Computed values

compound & space group & case & theory & surface energy σ [J m⁻²] \\
\hline
Hf2CoSn & P21/m & (010) surface, 3.6 Å film & DFT (PBEsol) & 1.8 \\